Simulation summary

We ran RPBE//r²SCAN+rVV10 on the ligand transfer F* + Zn(C2H5)2 → C2H5* + ZnF(C2H5), which hands C2H5 to a top Zn atom (originally bonded to 4 F and 1 O) on fluorinated (10$\bar{1}$0)-oriented wurtzite ZnO, fluorine areal density 11.9×10¹⁴ cm⁻² (periodic surface cell, 1.34 nm² in area) (remark: not checked against measurements; other bonds change too; the surface is metastable, as it has a lower form) and found that its energy change from the most tightly bound state found to the separated products is 0.02 eV. We ran rev-vdW-DF2//r²SCAN+rVV10 on the reaction O(surface) + 2 HBr(g) → 2 Br(surface) + H2O(g) on initially bare (110)-oriented rutile GeO$_{2}$ after replacement of 5.6 × 10¹⁴ O atoms/cm² with 2 Br per atom removed (periodic surface cell, 1.07 nm² in area) (remark: not checked against measurements; a rebuilt layer, which a real surface needn't reach; sensitive to the slab's thickness) and found that its average reaction energy from zero to this coverage is -0.86 eV and its mean ΔE$_{rxn}$ from 3.7 nm⁻² up to this coverage is -1.30 eV. We ran DD-r²SCAN + one-dimensional multiphonon theory with HSE06 coupling on Zn on Ga's site next to a vacancy of N in wurtzite GaN (space group P63mc) (net spin 1 μB at charge +1 and 0 μB at charge 0) (remark: one charge is never the lowest (negative U); from an extrapolated curve; such values missed their lab check badly, and real capture can be far faster) and found that its hole trapping cross-section at 300 K, direct multiphonon mechanism, trap charge 0 before capture is 7.3e-16 cm². We ran r2SCAN on an O atom (bonded to 2 In, 1 Ga and 1 Zn; 2.64 Å from the defect) at an O vacancy (charge 0; the missing O was bonded to 2 In and 2 Ga; nearest metals In at 1.9 Å, Ga at 2.1 Å, Ga at 2.2 Å, In at 2.4 Å and Zn at 2.9 Å) in amorphous 2:1:2 indium-gallium-zinc oxide (remark: not checked against measurements; a learned potential made the glass; it may ionize in a larger cell; with the core hole its sign may differ) and found that its initial-state ΔBE(O 1s) vs. the O mean in the defect-free film is 0.98 eV and its change in the atom's initial-state O 1s binding energy on introducing the defect is 0.30 eV. We ran ωB97M-V/SMD//B3LYP-D4 on HF attack on an In(OH)$_{2}$(H$_{2}$O)-AsH$_{2}$ cluster representing InAs with In–As bond rupture in aqueous medium (4 additional explicit water molecules, 1 M etchant, pathway in which the metal first binds the incoming group) (remark: this method missed its lab check; the change with temperature is unreliable; the metal has fewer neighbors than in many solids, so may react far more easily than its film; the metal may hold too few waters; ωB97M-V's barriers on metals are below measured ones) and found that its largest free energy barrier at 80 °C measured from the reactants or any preceding on- or off-pathway minimum is 100.9 kJ/mol and its log10 of the per-bond transition state theory rate in s⁻¹ at 80 °C in 1 M etchant is -2.1. We ran r2SCAN on an O atom (bonded to 1 In and 3 Zn; 3.34 Å from the defect) at an O vacancy holding two H (charge 0; as two H on metals; the missing O was bonded to 4 Zn; nearest metals Zn at 1.7 Å, Zn at 2.0 Å, Zn at 2.5 Å, Zn at 3.1 Å and Zn at 3.4 Å) in amorphous indium zinc oxide with an atomic In:Zn ratio of 1:3 (remark: such values missed their lab check; a learned potential made the glass; includes a lasting rearrangement of the glass) and found that its ¹⁷O quadrupole coupling constant (C_Q) is 3.22 MHz and its asymmetry parameter η of the electric field gradient tensor is 0.56. We ran DD-RSH-CAM on the $\mathrm{Er_{Sc}}$ defect in ordered Sc$_{0.125}$Al$_{0.875}$N (space group Cm) (ordered alloy) and found that its 300 K emission peak width (FWHM) for capture of a CBM electron by the +1 charge state is 0.61 eV. We ran r2SCAN on the $\mathrm{F_{O}}$–$\mathrm{Ti_{Mg}}$ pair in periclase (MgO) (most stable configuration of each charge state) (remark: the supercell may bias an open shell's anisotropy; not checked against measurements) and found that its lower bound over defect orientations of the formation energy change per unit tensile biaxial strain in the (001) plane, defect charge 0 is -162 meV/%, its maximum dE_f/dε over defect orientations for biaxial tensile strain in the (001) plane, charge state 0 is -101 meV/%, its lowest slope of formation energy vs. tensile strain among defect orientations, uniaxial stress along [110], charge 0 is -91 meV/% and its rate of change of the formation energy with uniaxial-stress tensile strain along [110], q = 0, highest value over orientations is -20 meV/%. When one N atom replacing one O atom in amorphous Ga-Zn oxide (Ga:Zn atomic ratio 1:2) (in place of an O atom that had two Ga neighbors at 1.86 and 1.88 Å and one Zn neighbor at 1.96 Å) is calculated with HSE06 (relaxed in HSE06) (remark: a learned potential made the glass; not checked against measurements, and a related check on crystals missed; one site in one model), the reaction energy ΔE for V_O (charge 0) + ½N$_{2}$ → filled site (charge -1) with E$_{F}$ at the conduction band minimum (negative if favourable) is -0.89 eV and the reaction energy ΔE for V_O (charge +2) + ½N$_{2}$ → filled site (charge -1) with E$_{F}$ at the conduction band minimum (negative if favourable) is -1.98 eV. When interstitial Ag in α-Al2O3 (space group R-3c) (charge +2, spin 1/2, about Ci symmetry, nucleus: Al with 6 O at 1.79 to 2.10 Å, 2.3 Å from the atom with the most spin, mean of 2 alike) is calculated with PBEsol on HSE06 geometries, the ²⁷Al nuclear quadrupole coupling constant (NQCC) is -1.47 MHz and the Voronoi atomic spin population ρ is -0.004 electrons. We ran r²SCAN ΔSCF on a Pt atom (bonded to 1 O at 2.00 Å and 9 Pt at 2.70 to 2.96 Å; bonded to the added O; in the electrode's outer plane) at interstitial O (1.9 Å into the monoclinic HfO2(010) from the electrode's outer plane) in a stack of Pt(111)/monoclinic HfO$_{2}$(010)/Pt(111) stack (remark: atoms' shifts narrowly missed their lab check; one small model of the interface) and found that its Pt 4f BE shift vs. the same atom without the defect is 0.63 eV. When the $\mathrm{Ti_{Y}}$ defect in cubic Y$_{2}$O$_{3}$ (6-fold O-coordinated Y site, mean distance 2.28 Å, total magnetic moment 1 μB for q = +2 and 0 μB for q = +1, metastable configuration for q = +1) is calculated with HSE06 + one-dimensional multiphonon theory (remark: the host also self-traps holes; such values missed their lab check badly, and real capture can be far faster), the hole trapping cross-section at 300 K, direct multiphonon mechanism, trap charge +1 before capture is 1.7e-21 cm², the hole trapping cross-section at 150 K, direct multiphonon mechanism, trap charge +1 before capture is 3.6e-24 cm², the hole trapping cross-section at 450 K, direct multiphonon mechanism, trap charge +1 before capture is 2.8e-20 cm², the direct multiphonon hole capture coefficient at 300 K for the defect in charge state +1 is 1.2e-14 cm³/s and the local Arrhenius activation energy of the cross-section for capturing a hole at charge +1, near 300 K is 0.20 eV. When an O atom (of a hydroxyl; neighbours Ga at 1.95 Å (which has 5 O), Ga at 2.06 Å (5 O), In at 2.39 Å (6 O); H at 0.973 Å; 0.97 Å from the defect) at interstitial H (charge +1; as a hydroxyl; nearest metals Ga at 2.3 Å, Ga at 2.4 Å, In at 2.8 Å, Ga at 3.0 Å and Ga at 3.0 Å) in amorphous indium gallium oxide with an atomic In:Ga ratio of 1:2 (broadening = 1 eV, energy calibrated to expt. ZnO peak) is calculated with r²SCAN with a full core hole (remark: such values missed their lab check; a learned potential made the glass), the O K-edge onset energy (σ = 0.25 Mb) is 534.15 eV, the E$_{centroid}$ (O K-edge XAS, 528–548 eV) is 539.55 eV, the position of the 1st of 2 absorption peaks at the O K edge is 536.3 eV and the photon energy of O K-edge absorption peak 2 of 2 is 540.7 eV. When the $\mathrm{C_{B}}$–$\mathrm{H_{i}}$ pair in hexagonal BN (experimental lattice constants, +1 charge state, S = 1/2, approximate C_3v symmetry) is calculated with r²SCAN on HSE06 geometries (remark: this charge is never the stable one), the total net spin on boron atoms is 0.01 electrons, the total net spin on carbon atoms is 0.04 electrons, the total net spin on hydrogen atoms is 0.16 electrons and the total net spin on nitrogen atoms is 0.78 electrons. When nitrogen vacancy near the Si$_{3}$N$_{4}$/GaN(1$\bar{1}$00) interface (site with bonds to 3 Si in the amorphous Si$_{3}$N$_{4}$ layer, 5.2 Å from interface 2, E$_{F}$ at the top of the GaN valence band, with respect to N$_{2}$ molecules) is calculated with HSE06 (remark: one site in one model; not checked against measurements), the formation energy of the +1 charge state is -0.87 eV, the formation energy of the 0 charge state is 3.05 eV and the formation energy of the -1 charge state is 6.89 eV. When interstitial In in amorphous Cu$_{50}$Zr$_{50}$ (atom relaxed after insertion at the largest voids, unweighted mean over sites) is calculated with PBEsol on r²SCAN geometries (remark: not checked against measurements; a learned potential made the glass), the dissolution energy relative to bulk In is 0.21 eV. We ran r²SCAN on r²SCAN+rVV10 geometries on the adsorbed product of the step SiH4 → SiH3* + H* on clean Au(111) (adsorbate coverage of 0.86 per nm²) (remark: the real surface's full reconstruction is left out; the product may have lower forms) and found that its Φ_(surface+adsorbate) is 5.14 eV. We ran r2SCAN on an O atom (bonded to 3 Ga; 2.34 Å from the defect) at interstitial H (charge -1; as H on metal; nearest metals Ga at 1.6 Å, Zn at 2.4 Å, Ga at 2.8 Å, Zn at 2.9 Å and Ga at 3.0 Å) in amorphous 1:4:1 indium-gallium-zinc oxide (remark: not checked against measurements; a learned potential made the glass; usually not the lowest form at this charge; without the cell's charged background, about 0.2 eV higher per unit of positive charge; with the core hole its sign may differ) and found that its initial-state ΔBE(O 1s) vs. the O mean in the defect-free film is 0.01 eV and its change in the atom's initial-state O 1s binding energy on introducing the defect is -0.24 eV. We ran HSE06 on the $\mathrm{Cr_{Zr}}$ defect in baddeleyite (ZrO$_{2}$) (charge -2, spin 2, about C1 symmetry, nucleus: O with 1 Cr at 2.12 Å and 3 Zr at 2.14 to 2.25 Å, 2.12 Å from the atom with the most spin) and found that its ¹⁷O isotropic hyperfine coupling constant is 1.09 MHz, its A$_{dip}$(¹⁷O) (A∥ = A$_{iso}$ + 2A_dip) is -0.60 MHz, its ¹⁷O quadrupole coupling constant is -1.06 MHz, its η$_{Q}$ is 0.76, its Voronoi atomic spin population ρ is 0.023 electrons and its s-projected spin magnetization within the atom's PAW sphere is -0.001 electrons. When the reaction H* + H* → H2(g) (recombinative desorption) at two bonded surface atoms (Ga-H and P-H) on otherwise unpassivated GaAs(110) surface (slab model with a 1.35 nm² lateral cell) is calculated with transition-state theory on ωB97M-V//r²SCAN+rVV10 (remark: r2SCAN+rVV10 missed its lab check on barriers; a higher saddle may lie on the way), the log10 of the rate constant in s⁻¹ at 400 °C is -0.9, the log10 of the rate constant in s⁻¹ at 550 °C is 1.7 and the log10 of the rate constant in s⁻¹ at 700 °C is 3.5. We ran HSE06 on r²SCAN geometries on interstitial Ag in amorphous Zr$_{2}$Al$_{2}$O$_{7}$ (charge q = +1, E$_{F}$ − E$_{VBM}$ = E$_{g}$/2, mean of the per-cell minimum-energy sites) (remark: not checked against measurements; a learned potential made the glass) and found that its solution energy with a gas-phase Ag atom as reference is -0.73 eV. When gaseous InMe(NEtMe) (name: (ethylmethylamido)(methyl)indium) is calculated with binary-encounter-Bethe (BEB) theory on G0W0 levels//ωB97X-D3(BJ) (remark: not checked against measurements), the electron kinetic energy at the ionisation cross-section peak (E$_{peak}$) is 72 eV. When Cr on C's site in Si2CN4 (space group Aea2) is calculated with DD-RSH-CAM (remark: less sure for a partly filled d or f shell; this method missed its lab check), the (2+/+) thermodynamic transition level above the valence band edge is 1.24 eV, the (2+/+) thermodynamic transition level below the conduction band edge is 6.21 eV, the (+/0) thermodynamic transition level above the valence band edge is 2.57 eV, the (+/0) thermodynamic transition level below the conduction band edge is 4.88 eV, the (0/−) thermodynamic transition level above the valence band edge is 3.94 eV and the (0/−) thermodynamic transition level below the conduction band edge is 3.52 eV. When a single W adatom on Al(111) with W in a quarter of its top layer is calculated with RPBE (remark: the same calculation in r2SCAN+rVV10 missed its lab check on metal adatoms; the adatom is partly embedded, or the surface buckles under it; the added element's arrangement is assumed), the adatom adsorption energy E$_{ads}$ (gas-phase atom as zero, negative if bound) is -5.217 eV.